First-principles data

When BiZnSrH (space group #156) is calculated with DFT-r2SCAN, the electron effective mass is 0.06 m₀.
When ordered RbNa0.5Li0.5CuAs (space group #6) is calculated with DFT-HSE06, the electron effective mass is 0.33 m₀.
We ran DFT-PBEsol on Ca3SiS (space group Imma) and found that its electron effective mass is 0.69 m₀.
We ran DFT-r2SCAN on Ba3Ca3AsP5 (space group R3) and found that its electron effective mass is 0.29 m₀.
When PbGeO4 (space group Pnc2) is calculated with TM, the electron effective mass is 0.15 m₀.
When Mg2ZnCdS4 (space group Cm) is calculated with DFT-PBEsol, the electron effective mass is 0.20 m₀.
When ordered LaInZnTe0.5Se2.5 (space group #6) is calculated with DFT-HSE06, the electron effective mass is 0.33 m₀.
When NbTaCdO6 (space group #8) is calculated with DFT-PBEsol (remark: doubtful), the electron effective mass is 1.62 m₀.
We ran DFT-HSE06 on TcRb3O4 (space group #121) and found that its electron effective mass is 1.45 m₀.
When ordered Rb0.8K0.2F (space group #87) is calculated with SCAN+rVV10, the electron effective mass is 0.49 m₀.
We ran DFT-r2SCAN on RuMoTi2Sr4O12 (space group #139) and found that its electron effective mass is 0.78 m₀.
When Sn2GeCl8 (space group #14) is calculated with r2SCAN+rVV10 (remark: doubtful), the electron effective mass is 2.31 m₀.
We ran HISS on a 2D slab of ZrS2 (space group #166) (number of layers: 3) and found that its electron effective mass is 0.49 m₀.
We ran HSE03 on a 2D slab of CrAgP2S6 (space group #13) (number of layers: 2) (remark: not the ground state) and found that its electron effective mass is 1.01 m₀.
When BaSr3Sn2Te6 (space group P1) is calculated with DFT-PBEsol (remark: doubtful), the electron effective mass is 0.22 m₀.
When BaSiSe3 (space group #12) is calculated with DFT-r2SCAN, the electron effective mass is 0.73 m₀.